Simulation summary

formula  system  method  remark  nuclear quadrupole coupling constant C_Q of ⁷¹Ga [MHz]
InGaZnO4 (amorphous, low density, 5.53 g/cm³)  Ga atom (bonded to 4 O at 1.82 to 1.87 Å) (the 2nd highest in coupling of 3 such), undefected host, quenched structure no. 1  LAK on r2SCAN geometries  such values missed their lab check; a learned potential made the glass  12.8